| compound | case | method | remark | thermodynamic transition level ε(+7/+5) relative to the valence band maximum of amorphous In$_{2}$O$_{3}$ [eV] |
|---|---|---|---|---|
| substitutional N on an O site near the amorphous HfO$_{2}$/amorphous In$_{2}$O$_{3}$ interface | 5.5 angstroms inside the In$_{2}$O$_{3}$ (amorphous) from interface 1 | r2SCAN | one site in one model; the glass itself may hold the carrier; includes a wider rearrangement of the stack; a lower state of another sort isn't counted; an unsure charge correction; the same calculation in HSE06 missed its lab check | 0.69 |